DFT results

Ba2CdSe2F2 in P-4m2, neutral Ba vacancy, 28-atom cell, from the pure elements / r2SCAN+D3(BJ) / defect formation energy: 8.12 eV
EuHg in Pm-3m, (110) surface, 10.7 Å film / PBEsol / spin polarization near EF: 57.09 % / largest local spin magnetic moment μ_spin: 6.914 μB
Co1 Cu1 Ga8 Rh6 in I4/mmm / BEEF-vdW / magnetic moment per atom: 0.05 μB/atom
Ag3 Co1 Cu2 in C2/m / PBEsol+SOC / N(E) within ~0.2 eV of EF: 0.746 states/eV per atom / largest local spin magnetic moment μ_spin: 1.507 μB / largest orbital moment magnitude on any atom: 0.159 μB
trilithium tantalate in P2/c, Pt atom occupying a Li lattice site (site 3 of 3), sublattice concentration 1/12 / LDA / total magnetization of the cell: 1 μB / largest local spin magnetic moment μ_spin: 0.575 μB
In3Ga3P2Sb4 in Cm, neutral P vacancy (site 1 of 2), 36-atom cell, from the pure elements / PET-OMAD-S (machine-learned potential) / defect formation energy: 1.33 eV
Ge1 La2 Pt2 Si3 in Amm2 / PET-MAD-S 1.6 (machine-learned potential) / E_f: -1.09 eV/atom
B1 Fe6 Ta2 in Fm3̄m, neutral B vacancy, supercell size: 36 atoms / r2SCAN (remark: doubtful) / total magnetization of the cell: 30.46 μB
Rb2SiH5F in I4mm / PET-MAD-S 1.6+D3(BJ) (machine-learned potential) / C44: 8.71 GPa / Poisson's ratio (Hill): 0.281 / longitudinal sound velocity vl (polycrystalline): 3.477 km/s / speed of sound (shear waves, polycrystal): 1.921 km/s / elastic Debye temperature θD: 258.9 K
rock salt scandium(III) nitride in Fm3̄m, neutral N interstitial, supercell size: 32 atoms / r2SCAN (remark: doubtful: a missing or small moment may come from starting with too little spin, or none) / N(E) within ~0.4 eV of EF: 0.153 states/eV per atom
Al1 Fe1 Si1 in I4mm, Ni atom occupying an Al lattice site, sublattice concentration 1/9 / PBEsol / N(E) within ~0.4 eV of EF: 0.257 states/eV per atom / spin polarization near EF: 29.79 % / total magnetization of the cell: 5.998 μB / largest local spin magnetic moment μ_spin: 0.871 μB
Hf5SnSb2 in I4/mcm, (101) surface, 5.0 Å film / vdW-DF-C09 (remark: doubtful: it includes the strain energy of another functional's geometry) / E_surf: 1.51 J m⁻²
As1 Bi1 O5 Pb1 in P1̄ / MACE-MPA-0 (machine-learned potential) / B0: 29 GPa
Ba3 O9 Ti2 Zr1 in Amm2 / HSE06 / calculated largest gap near EF: 4.175 eV / calculated gap between the highest occupied and lowest unoccupied levels: 4.175 eV
C3 Ge1 Si3 Sn1 (010) in Amm2, 10.3 Å slab / r2SCAN+SOC / E_vac − EF: 4.92 eV
Zn4P6N12S in I-43m, Sn substituting for P, 1 in 12 / AM05 / total magnetization of the cell: 0.946 μB / largest local spin magnetic moment μ_spin: 0.058 μB